Task: estimate the r²SCAN+rVV10 result for a neutral Se atom on As's site in clean (2×2)-reconstructed GaAs(111)B surface (1.66 nm² cell) (remark: this method missed its lab check; includes a rearrangement of the surface).
Answer: segregation energy from the fifth atomic layer to the top atomic layer (a site that bears an adatom) (negative if favourable) -0.63 eV